| formula | system | method | remark | E_ads of the molecule (negative = bound) [eV] |
|---|---|---|---|---|
| amorphous SiO2 surface with an OH density of 4.1 nm⁻² | bis(ethylcyclopentadienyl)ruthenium adsorbed on a full inhibitor layer of (3-aminopropyl)triethoxysilane (bound by APTES + H* → SiC7H18NO2* + C2H6O; 1.4 per nm²), lateral cell area: 1.45 nm² | r²SCAN+rVV10 | not checked against measurements; one patch of a glass that a learned potential made; the slab has a lower form | -0.87 |